DFT results

Formula & Space group & Case & Theory & Remark & Result \\
\hline
cubic scandium trialuminide & No. 221 & freestanding 1.42-nm-thick (111)-oriented thin film, 6 atomic layers, 300 K, current along [10-1] & r²SCAN & not checked against measurements & Sharvin conductance per unit width 6.59 G₀/nm; ballistic electrical conductance divided by cross-section area 0.361 ×10¹⁵ S/m²; area-normalized ballistic conductance relative to bulk 0.631; conductivity relative to bulk at the same constant relaxation time 0.370 \\
cubic platinum & No. 225 & freestanding 2.94-nm-thick (111)-oriented thin film, 13 atomic layers, 300 K, current along [10-1] & RPBE on rescaled PBEsol geometries & not checked against measurements & ballistic conductance per unit width for a Fermi level shift of -0.2 eV 68.8 G₀/nm; ballistic conductance per unit width for a Fermi level shift of -0.1 eV 72.3 G₀/nm; ballistic conductance per unit width for a Fermi level shift of +0.1 eV 57.3 G₀/nm; ballistic conductance per unit width for a Fermi level shift of +0.2 eV 47.7 G₀/nm \\
NbAs & I41md & free-standing 1.77 nm thick (001) film, 12 atomic layers, unlike faces with the top one Nb-terminated, with 8.3 H atoms/nm² adsorbed in an ordered layer on the top face, 300 K, current along the more conductive in-plane <100> axis & PBEsol + non-self-consistent spin-orbit coupling on rescaled r²SCAN geometries & not checked against measurements; functionals differ widely on its moments & Sharvin conductance per unit width 7.96 G₀/nm; ballistic electrical conductance divided by cross-section area 0.352 ×10¹⁵ S/m²; area-normalized ballistic conductance relative to bulk 7.58; conductivity relative to bulk at the same constant relaxation time 6.11 \\
MoSi2 & I4/mmm & free-standing 0.39 nm thick (001) film, 3 atomic layers, both faces Si-terminated and cut 1.29 Å above the next Mo layer, 300 K, current along [110] & RPBE on rescaled r²SCAN geometries & not checked against measurements; the relaxation wasn't fully converged; functionals differ widely on its moments & Sharvin conductance per unit width 7.46 G₀/nm; ballistic electrical conductance divided by cross-section area 1.47 ×10¹⁵ S/m²; area-normalized ballistic conductance relative to bulk 12.7; conductivity relative to bulk at the same constant relaxation time 11.9; majority-spin fraction of the ballistic conductance 51 % \\
cubic zirconium nitride & No. 225 & freestanding 0.49-nm-thick (110)-oriented thin film, 3 atomic layers, 300 K, current along [001] & PBEsol on rescaled r²SCAN geometries & not checked against measurements & Sharvin conductance per unit width 3.83 G₀/nm; ballistic electrical conductance divided by cross-section area 0.615 ×10¹⁵ S/m²; area-normalized ballistic conductance relative to bulk 0.581; conductivity relative to bulk at the same constant relaxation time 0.264; majority-spin fraction of the ballistic conductance 49 % \\
RhAl & Pm-3m & free-standing 1.47 nm thick (110) film, 7 atomic layers, 300 K, current along [1-10] & PBEsol + non-self-consistent spin-orbit coupling on rescaled r²SCAN geometries & not checked against measurements & ballistic conductance per unit width for a Fermi level shift of -0.2 eV 6.87 G₀/nm; ballistic conductance per unit width for a Fermi level shift of -0.1 eV 6.53 G₀/nm; ballistic conductance per unit width for a Fermi level shift of +0.1 eV 6.65 G₀/nm; ballistic conductance per unit width for a Fermi level shift of +0.2 eV 7.77 G₀/nm \\
Al & Fm-3m & free-standing 0.69 nm thick (111) film, 3 atomic layers, with 7.3 O atoms/nm² adsorbed in an ordered layer on the top face, 300 K, current along [10-1] & PBEsol on rescaled r²SCAN geometries & not checked against measurements & ballistic conductance per unit width for a Fermi level shift of -0.2 eV 6.29 G₀/nm; ballistic conductance per unit width for a Fermi level shift of -0.1 eV 6.17 G₀/nm; ballistic conductance per unit width for a Fermi level shift of +0.1 eV 5.44 G₀/nm; ballistic conductance per unit width for a Fermi level shift of +0.2 eV 4.96 G₀/nm \\
tetragonal tungsten disilicide & No. 139 & freestanding 0.39-nm-thick (001)-oriented thin film, 3 atomic layers, both faces Si-terminated and cut 1.29 Å above the next W layer, 300 K, current along [010] & PBEsol + non-self-consistent spin-orbit coupling on rescaled r²SCAN geometries & not checked against measurements; a lower magnetic state may have been missed & ballistic conductance per unit width for a Fermi level shift of -0.2 eV 6.59 G₀/nm; ballistic conductance per unit width for a Fermi level shift of -0.1 eV 7.11 G₀/nm; ballistic conductance per unit width for a Fermi level shift of +0.1 eV 5.00 G₀/nm; ballistic conductance per unit width for a Fermi level shift of +0.2 eV 5.18 G₀/nm \\